1. amorphous SiO2 slab bearing 4.1 OH per square nanometer of surface, band of the O-H stretch of hydrogen-bonded OH bonded to Si (the 2nd highest in wavenumber of 3 such; one mode per cell) at the reacting site before the step O-H* + SiMe3Cl → O-SiMe3* + HCl, cell area 1.5 nm²: rev-vdW-DF2 (remark: not checked against measurements; one small patch, and a learned potential made the glass) infrared intensity per cell for polarization perpendicular to the surface 0.0 km/mol
2. otherwise hydrogen-terminated Si(110) surface, band of the Si-H stretch of SiH bonded to Ge and two Si (one mode per cell) at the reacting site before the step Cl* + H* → HCl(g) (at two bonded surface atoms (Si-Cl and Ge-H)), cell area 1.3 nm²: PBEsol (remark: not checked against measurements; rough, from few k-points) infrared intensity per cell, sum of the two in-plane polarizations 65 km/mol